Computed values

[GGA-PBEsol] ordered ZrS0.5Se1.5, nanosheet: EA = 5.63 eV
[PBE+D3(BJ)] BiSb3Se2Te4, nanosheet, +1% biaxial strain in its plane: EA = 4.52 eV
[rSCAN] ordered GeS1.5Se0.5, nanosheet, on the lattice of Sn2S3Se (remark: doubtful): EA = 6.02 eV
[HSE06@PBE] SrBi2O4, nanosheet, -0.75% biaxial strain in its plane: EA = 1.77 eV
[GGA-PBEsol] hafnium trisulfide, nanosheet, +0.8% biaxial strain in its plane: EA = 4.89 eV
[GGA-PBEsol] Sb2SeTe2, nanosheet (remark: doubtful): EA = 4.15 eV
[rev-vdW-DF2] WMoSeTe3, nanosheet (remark: doubtful): EA = 3.60 eV
[PBE0@PBE] lead selenite, nanosheet: EA = 1.52 eV
[HSE06@PBE] InGaSeTe, nanosheet (remark: doubtful): EA = 3.34 eV
[HSEsol] WSSe, nanosheet (remark: doubtful): EA = 3.13 eV
[GGA-PBEsol] ordered Hf0.5Zr0.5Se2, nanosheet: EA = 5.13 eV
[LDA] SnGeSb4Te8, nanosheet, +1% biaxial strain in its plane: EA = 4.53 eV
[HSEsol] indium sulphide, nanosheet: EA = 3.86 eV
[GGA-PBE] ordered W0.5Mo0.5Se2, nanosheet: EA = 3.76 eV
[PW91] chromium(III) bromide, nanosheet: EA = 4.81 eV
[revPBE+D3] CaZnCl4, sheet, +1.5% biaxial strain in its plane: EA = 3.74 eV
[GGA-PBE] InGaSSe, nanosheet, +4.8% uniaxial strain in its plane, at right angles to a shortest lattice vector (remark: doubtful): EA = 4.95 eV
[r²SCAN] platinum ditelluride, nanosheet: EA = 4.08 eV
[GGA-PBEsol] germanium monoselenide, nanosheet: EA = 3.42 eV
[GGA-PBE] GeSb2Se2Te2, nanosheet, +3.6% biaxial strain in its plane (remark: doubtful): EA = 4.51 eV
[HSE03] SnBi2Te4, nanosheet: EA = 4.28 eV
[LDA] ZrTiSeS3O2, sheet, +2% biaxial strain in its plane (remark: doubtful): EA = 4.79 eV
[GGA-PBE] InTeI, sheet, +3% uniaxial strain along a shortest lattice vector: EA = 4.37 eV
[GGA-PBEsol] AlTe, sheet: EA = 3.35 eV
[GGA-PBEsol] Hf2ZrS4Se2, nanosheet, +3.2% uniaxial strain along a shortest lattice vector, other dimensions held: EA = 5.10 eV
[HSE] tungsten disulphide, nanosheet, +1.5% biaxial strain in its plane (remark: doubtful: the step to a band edge, which was taken from another method's bands, may not hold here): EA = 4.02 eV
[HSE06@PBE] BiSbIBr5, nanosheet, +2.25% biaxial strain in its plane (remark: doubtful): EA = 4.25 eV
[GGA-PBE] tin(IV) sulfide, nanosheet: EA = 5.24 eV
[RPBE] platinum diselenide, nanosheet, +1% biaxial strain in its plane: EA = 4.32 eV
[GGA-PBE] HfSeO, sheet (remark: doubtful): EA = 2.51 eV
[PW91] GeBi2Te4, nanosheet, -1% uniaxial strain along a shortest lattice vector: EA = 4.13 eV
[r2SCAN+D3(BJ)] Ge3Si3P4As2, sheet, +2% biaxial strain in its plane (remark: doubtful): EA = 4.00 eV